Calculated properties

compound & space group & theory & reflectance at 450 nm [%] & reflectance at 550 nm [%] & reflectance at 633 nm [%] & reflectance at 650 nm [%] \\
\hline
V4Al2CN & P-3m1 & DFT (r2SCAN) & 49 & 47 & 40 & 39 \\
La3SrGe8 & #115 & DFT (r2SCAN) & 48 & 51 & 58 & 58 \\
Ga3RhTa2 & #194 & DFT (r2SCAN) & 51 & 46 & 52 & 53 \\
Zn4AuZr5 & #123 & DFT (r2SCAN) & 50 & 55 & 56 & 56 \\
Au2NiLa2 & #12 & DFT (r2SCAN) & 53 & 54 & 56 & 56 \\
GaNiSi & #216 & DFT (r2SCAN) & 54 & 32 & 32 & 35 \\
SnIn6Mg2 & #2 & DFT (r2SCAN) & 84 & 83 & 84 & 84 \\
Y4Ir2Au & R-3m & DFT (r2SCAN) & 41 & 49 & 52 & 51 \\
Al2Fe9Ta & #123 & DFT (r2SCAN) & 56 & 60 & 62 & 62 \\
PtCaGe2Si & #107 & DFT (r2SCAN) & 49 & 46 & 53 & 55 \\
InPt9Hf2 & #123 & DFT (r2SCAN) & 61 & 61 & 60 & 59 \\
AgTe2O6 & #162 & DFT (r2SCAN) & 16 & 10 & 12 & 12 \\
InIrO4 & I41md & DFT (r2SCAN) & 22 & 28 & 20 & 18 \\
SrRhZnGe2 & I-4m2 & DFT (r2SCAN) & 47 & 39 & 32 & 31 \\
Ag4SeF & #11 & DFT (r2SCAN) & 30 & 31 & 33 & 33 \\
Sc2WAl3 & P63/mmc & DFT (r2SCAN) & 56 & 53 & 54 & 54 \\
In4Se3S2 & C2/m & r2SCAN+rVV10 & 31 & 23 & 15 & 14 \\
CoFe4Ti5 & #123 & DFT (r2SCAN) & 55 & 55 & 55 & 54 \\
Ga2Pd2YSr & #164 & DFT (r2SCAN) & 43 & 60 & 67 & 69 \\
Au5MgGe & #123 & DFT (r2SCAN) & 53 & 71 & 75 & 76 \\
Nb4GeC2S & #187 & DFT (r2SCAN) & 47 & 54 & 58 & 59 \\
In3Pd3Sr & #176 & DFT (r2SCAN) & 54 & 67 & 70 & 70 \\
AlGa5Mg2 & #55 & DFT (r2SCAN) & 86 & 87 & 89 & 89 \\
CaCu5-type Cu5Sr & - & DFT (r2SCAN) & 55 & 61 & 63 & 67 \\
Ga4ZnPt2 & #166 & DFT (r2SCAN) & 49 & 57 & 69 & 70 \\
YLa2CaAs4 & #10 & r2SCAN+rVV10 & 26 & 26 & 27 & 28 \\
Al7Pd2Hf3 & #166 & DFT (r2SCAN) & 53 & 55 & 55 & 55 \\
Bi2Cd & #12 & r2SCAN+rVV10 & 75 & 76 & 78 & 78 \\
Ta4CN3 & #221 & DFT (r2SCAN) & 82 & 90 & 88 & 88 \\
FeZr & #221 & DFT (r2SCAN) & 52 & 56 & 55 & 56 \\
Sn2Cu4Sc3 & #189 & DFT (r2SCAN) & 46 & 50 & 52 & 53 \\
Ca6Pt5Au & Immm & DFT (r2SCAN) & 60 & 71 & 75 & 75 \\